With MACE-MPA-0 (machine-learned potential), we obtain for Mg2Mn4S5Se (P3m1) a formation enthalpy of -0.81 eV per atom. Calculations on trigonal CN2NbW2 (P3m1, #156) with PBEsol yield a formation enthalpy of -0.19 eV per atom.